## bilayer of WSiGeN4 (N-Si-N-W-N-Ge-N from the bottom) on WSi2N4 midway between AbBcBbA BaAcAaB and AbBcBbA CbBaBbC stacking, stacking listed bottom to top, anions in uppercase, layers strained to a common in-plane lattice constant
optB86b-vdW results
remark: not checked against measurements
energy above the AbBcBbA BaAcAaB stacking: 35.82 meV per unit cell
interlayer spacing d (between the facing atomic planes): 3.085 Å
potential step (top vacuum minus bottom vacuum): -541.8 mV